Compound  Space group  System  Functional  Remark  Result  lab value
AgBaAs  P6<sub>3</sub>/mmc  -  r²SCAN+rVV10  -  single-axis rms displacement u<sub>rms</sub> (Ba, 298 K) 0.100 angstrom; single-axis rms displacement u<sub>rms</sub> (Ag, 298 K) 0.108 angstrom; single-axis rms displacement u<sub>rms</sub> (As, 298 K) 0.101 angstrom  -
Sr2CrN3  P-1  electrons  HSE06 with spin–orbit coupling  -  thermoelectric power at 900 K and a carrier density of 1e+18 cm⁻³ -720 uV/K; thermoelectric power at 900 K and a carrier density of 1e+19 cm⁻³ -522 uV/K; thermoelectric power at 900 K and a carrier density of 1e+20 cm⁻³ -325 uV/K; thermoelectric power at 900 K and a carrier density of 1e+21 cm⁻³ -139 uV/K  -
MgZn2MnS4  I-42m  -  r²SCAN and HSE06  signs depend on the cell's orientation  e<sub>14</sub> -0.21 C m⁻²; e<sub>36</sub> -0.15 C m⁻²  -
oxovanadium(IV) hydroxide  C2/c  at T = 600 K  r²SCAN+U+rVV10  -  lattice contribution to the thermal conductivity 8.5 W/m-K; isotopically pure lattice thermal conductivity 8.5 W/m-K; lattice contribution to the thermal conductivity with 100 nm grains 6.8 W/m-K; lattice contribution to the thermal diffusivity 2.3 mm²/s; heat capacity at constant volume (C<sub>v</sub>) 3.72 MJ/(m³ K); anharmonic phonon linewidth as a percentage of phonon frequency (weighted by heat capacity) 3.3  -
Sb2Te2S  R-3m  at 300 K  r²SCAN+rVV10  -  lattice contribution to the thermal conductivity 1.6 W/m-K; isotopically pure lattice thermal conductivity 1.6 W/m-K; lattice contribution to the thermal conductivity with 100 nm grains 1.3 W/m-K; lattice contribution to the thermal diffusivity 1.2 mm²/s; heat capacity at constant volume (C<sub>v</sub>) 1.35 MJ/(m³ K); anharmonic phonon linewidth as a percentage of phonon frequency (weighted by heat capacity) 5.1  -
GaSe2  P-1  -  r²SCAN and r²SCAN+rVV10  -  static ε<sub>r</sub> 9.8  -
lutetium disilicate  C2/m  at T = 600 K  r2SCAN  -  Λ<sub>median</sub> of heat-carrying phonons 24 nm; median group velocity v<sub>g</sub> of the heat carriers 3.0 km/s; median τ of heat-carrying phonons 7.1 ps  -
Mg<sub>3</sub>Se<sub>2</sub>S  Cc  -  r2SCAN  -  index of refraction (polarization at polar angle 78° from z, azimuth 180° from x) 2.023; n (E ∥ b) 2.024; index of refraction (polarization at polar angle 12° from z, azimuth 0° from x) 2.024  -
manganese germanium nitride  Pna2<sub>1</sub>  -  r²SCAN and HSE06  -  high-frequency relative permittivity 5.56; ionic dielectric constant 4.50; n 2.36; optical birefringence 0.030; normal-incidence reflectance below the band gap 0.164; electronic part of the polarisability (α<sub>el</sub>) 6.82 Å³ per formula unit  -
SnHgSe  P3m1  p-type transport  HSE06 with spin–orbit coupling  -  thermoelectric power at 600 K and a carrier density of 1e+18 cm⁻³ -27 uV/K; thermoelectric power at 600 K and a carrier density of 1e+19 cm⁻³ -26 uV/K; thermoelectric power at 600 K and a carrier density of 1e+20 cm⁻³ -13 uV/K; thermoelectric power at 600 K and a carrier density of 1e+21 cm⁻³ 43 uV/K  -
PdNa<sub>2</sub>H<sub>4</sub>  I4/mmm  conduction-band electrons  HSE06 with spin–orbit coupling  -  thermoelectric power at 600 K and a carrier density of 1e+18 cm⁻³ -579 uV/K; thermoelectric power at 600 K and a carrier density of 1e+19 cm⁻³ -382 uV/K; thermoelectric power at 600 K and a carrier density of 1e+20 cm⁻³ -196 uV/K; thermoelectric power at 600 K and a carrier density of 1e+21 cm⁻³ -60 uV/K  -
MoGaO<sub>4</sub>F  P4/nmm  -  r2SCAN  has imaginary modes  largest imaginary phonon frequency -81 1/cm; highest phonon frequency ω<sub>max</sub> 1012 1/cm; highest zone-centre LO frequency 1007 1/cm  -
PdSiSe<sub>3</sub>  C2/m  at T = 600 K  r²SCAN+rVV10  -  lattice contribution to the thermal conductivity 3.9 W/m-K; isotopically pure lattice thermal conductivity 4.0 W/m-K; lattice contribution to the thermal conductivity with 100 nm grains 3.1 W/m-K; lattice contribution to the thermal diffusivity 2.3 mm²/s; heat capacity at constant volume (C<sub>v</sub>) 1.69 MJ/(m³ K); anharmonic phonon linewidth as a percentage of phonon frequency (weighted by heat capacity) 1.9  -
Ca2InNbO6  P21/c  electrons  r²SCAN with spin–orbit coupling  -  thermoelectric power at 900 K and a carrier density of 1e+18 cm⁻³ -728 uV/K; thermoelectric power at 900 K and a carrier density of 1e+19 cm⁻³ -530 uV/K; thermoelectric power at 900 K and a carrier density of 1e+20 cm⁻³ -334 uV/K; thermoelectric power at 900 K and a carrier density of 1e+21 cm⁻³ -156 uV/K  -
BaSrAuP  F-43m  electrons  HSE06 with spin–orbit coupling  -  thermoelectric power at 600 K and a carrier density of 1e+18 cm⁻³ -568 uV/K; thermoelectric power at 600 K and a carrier density of 1e+19 cm⁻³ -372 uV/K; thermoelectric power at 600 K and a carrier density of 1e+20 cm⁻³ -186 uV/K; thermoelectric power at 600 K and a carrier density of 1e+21 cm⁻³ -63 uV/K  -
AlPSe<sub>4</sub>  C2/c  -  r²SCAN+rVV10  without LO-TO splitting  maximum zone-center phonon frequency (no LO-TO splitting) 480 1/cm  -
Ca<sub>2</sub>YW<sub>2</sub>O<sub>12</sub>As  I4<sub>1</sub>/a  -  HSE06  -  high-frequency relative permittivity 3.56; n 1.89; optical birefringence 0.020; normal-incidence reflectance below the band gap 0.094; electronic part of the polarisability (α<sub>el</sub>) 24.7 Å³ per formula unit  refractive index = 1.92 (paraniite-(Y), single crystal, at 589 nm, along c)
half-Heusler BiNiY  -  -  r2SCAN  -  single-axis rms displacement u<sub>rms</sub> (Y, 0 K) 0.038 angstrom; single-axis rms displacement u<sub>rms</sub> (Ni, 0 K) 0.045 angstrom; single-axis rms displacement u<sub>rms</sub> (Bi, 0 K) 0.030 angstrom  -
3R-molybdenum(IV) selenide  -  -  r²SCAN with spin–orbit coupling  The undoped crystal's own electrons and holes change the coefficient by 10 μV/K or more up to 10¹⁸ per cm³ at 900 K, and the second set's often at heavier doping and lower temperature too. Those values hang on the gap, and on giving electrons and holes the same relaxation time. r2SCAN usually makes a gap too narrow. HSE06 gives these bands a gap of 1.37 eV  undoped thermopower S at 600 K with relaxation time inversely proportional to the DOS 508 uV/K; undoped thermopower S at 900 K with relaxation time inversely proportional to the DOS 406 uV/K  -
GdNbO4  C2/c  -  r2SCAN  -  avg. on-site spring constant k of Gd 207 N/m; avg. on-site spring constant k of Nb 597 N/m; avg. on-site spring constant k of O 215 N/m  -
AgCuO2  C2/m  -  r²SCAN with spin–orbit coupling  The undoped crystal's own electrons and holes change the coefficient by 10 μV/K or more up to 10²⁰ per cm³ at 300 K, up to 10²¹ at 600 K and up to 10²¹ at 900 K, and the second set's often at heavier doping and lower temperature too. Those values, of which some even have their sign reversed, hang on the overlap, and on giving electrons and holes the same relaxation time. r2SCAN can close a real gap. HSE06 gives these bands a gap of 0.83 eV  intrinsic electrical conductivity in the most conductive direction divided by the relaxation time at room temperature 16 ×10¹⁸ per Ω m s; intrinsic electrical conductivity in the most conductive direction divided by the relaxation time at 600 K 40 ×10¹⁸ per Ω m s; intrinsic electrical conductivity in the most conductive direction divided by the relaxation time at 900 K 68 ×10¹⁸ per Ω m s; undoped electrical conductivity over relaxation time along the second principal axis at room temperature 9.8 ×10¹⁸ per Ω m s; undoped electrical conductivity over relaxation time along the second principal axis at 600 K 21 ×10¹⁸ per Ω m s; undoped electrical conductivity over relaxation time along the second principal axis at 900 K 33 ×10¹⁸ per Ω m s  -
HgAg<sub>4</sub>Ge<sub>2</sub>S<sub>7</sub>  Cc  conduction-band electrons  r²SCAN with spin–orbit coupling  -  thermoelectric power at 900 K and a carrier density of 1e+18 cm⁻³ -412 uV/K; thermoelectric power at 900 K and a carrier density of 1e+19 cm⁻³ -231 uV/K; thermoelectric power at 900 K and a carrier density of 1e+20 cm⁻³ -86 uV/K  -
Hg<sub>2</sub>GeSiAs<sub>4</sub>  I-4  -  r²SCAN with spin–orbit coupling  The undoped crystal's own electrons and holes change the coefficient by 10 μV/K or more up to 10¹⁹ per cm³ at 300 K, up to 10¹⁹ at 600 K and up to 10²⁰ at 900 K, and the second set's often at heavier doping and lower temperature too. Those values, of which some even have their sign reversed, hang on the gap, and on giving electrons and holes the same relaxation time. r2SCAN usually makes a gap too narrow  intrinsic carrier conc. (T = 300 K) 7.3e+17 cm^-3; intrinsic carrier conc. (T = 600 K) 2.9e+18 cm^-3; intrinsic carrier conc. (T = 900 K) 7.4e+18 cm^-3  -
AgMn(SeO4)2  C2/m  -  r²SCAN and HSE06  has imaginary modes  high-frequency relative permittivity 3.59; n 1.89; optical birefringence 0.093; normal-incidence reflectance below the band gap 0.095; electronic part of the polarisability (α<sub>el</sub>) 17.8 Å³ per formula unit; max. polar LO freq. 949 1/cm  -
PtCu<sub>2</sub>Y<sub>2</sub>Ba<sub>3</sub>O<sub>10</sub>  C2/m  -  r2SCAN  -  rms displacement of Ba along the a axis at 298 K 0.075 angstrom; rms vibrational amplitude of Ba in the b direction at 298 K 0.081 angstrom; u<sub>rms</sub>,∥c(Ba, 298 K) 0.101 angstrom; rms displacement of Y along the a axis at 298 K 0.067 angstrom; rms vibrational amplitude of Y in the b direction at 298 K 0.065 angstrom; u<sub>rms</sub>,∥c(Y, 298 K) 0.066 angstrom  -
Sm<sub>3</sub>NaGeS<sub>7</sub>  P6<sub>3</sub>  -  r2SCAN  -  static ε<sub>r</sub> 15.7  -
Ca<sub>3</sub>SbAs  Pmmn  p-type transport  HSE06 with spin–orbit coupling  -  maximum S²σ/τ at room temperature 4.5 ×10¹⁰ W/(m K² s); maximum S²σ/τ at 600 K 10 ×10¹⁰ W/(m K² s); maximum S²σ/τ at 900 K 15 ×10¹⁰ W/(m K² s)  -
MgZn3Se4  I-42m  -  r2SCAN  signs depend on the cell's orientation  NLO coefficient d14 -15.8 pm/V  -
stannous sulfide  P-1  -  r²SCAN+rVV10  -  vibrational free energy F<sub>vib</sub> at T = 50 K 25 meV atom⁻¹; vibrational free energy F<sub>vib</sub> at T = 100 K 19 meV atom⁻¹; vibrational free energy F<sub>vib</sub> at T = 200 K -5 meV atom⁻¹; vibrational free energy F<sub>vib</sub> at T = 298 K -41 meV atom⁻¹; vibrational free energy F<sub>vib</sub> at T = 600 K -194 meV atom⁻¹; vibrational free energy F<sub>vib</sub> at T = 1000 K -456 meV atom⁻¹  -
LiScSi2O6  C2/c  -  r2SCAN  -  ΔE<sub>f</sub> -3.17 eV per atom  -
TaCa<sub>5</sub>N<sub>5</sub>  Pbcm  -  r2SCAN  -  avg. on-site spring constant k of Ca 123 N/m; avg. on-site spring constant k of Ta 650 N/m; avg. on-site spring constant k of N 185 N/m  -
β-iron tetraphosphide  C2/c  -  r2SCAN  -  avg. on-site spring constant k of Fe 318 N/m; avg. on-site spring constant k of P 247 N/m  -